DFT results

formula  space group  method  ΔH_mix relative to MgTe (P63mc) and ZnTe (P63mc) [meV atom⁻¹]
MgZn3Te4  P63mc  PET-MAD-S 1.6 (machine-learned potential)  10.25